Simulation summary

La3Ga5O12 [Ia-3d], ion: Li, by: interstitial, directions: 1
functional: r²SCAN (on a learned potential's structures, which DFT didn't relax again where its forces were small, with any size correction from that potential's own relaxations)
lithium interstitial migration energy along the most favorable pathway: 0.305 eV